## Ni substituting for Cu at the Σ5 (310)[001] symmetric tilt grain boundary in θ-CuAl2, segregant areal density 1.1 nm^-2
DFT-r2SCAN results
remark: may include another fault beside the boundary
minimum Ni-Al distance: 2.32 Å
minimum Ni-Cu distance: 2.37 Å
q_Bader(Ni solute): -3.03 e
Δδn (normal expansion, relative to clean GB): -0.02 Å